[PBEsol on r2SCAN+rVV10 geometries] a shorted capacitor of polar (Pca21) Hf0.5Zr0.5O2 (001) between W(110) electrodes, 8 cation planes thick, ordered alloy, bcc W strained to fit the film, abrupt single-domain model, polarization counted from cubic fluorite, with 1 O removed for each outermost cation at its top interface, polarized toward the top interface (remark: not checked against measurements; includes any change in the interface's reconstruction): uncorrected reaction energy for oxygen loss from the stoichiometric interface, referred to O2 at 0 K = 4.60 eV per O removed
[RPBE on r2SCAN+rVV10 geometries] short-circuited Ru(0001)/Hf0.5Zr0.5O2(111)/Ru(0001) capacitor with a polar Pca2_1 film, 6 cation planes thick, ordered alloy, hcp Ru strained to fit the film, abrupt single-domain model, polarization counted from cubic fluorite, with 1/4 O removed for each outermost cation at its top interface, polarized away from the top interface (remark: not checked against measurements; includes any change in the interface's reconstruction): uncorrected reaction energy for oxygen loss from the stoichiometric interface, referred to O2 at 0 K = 3.16 eV per O removed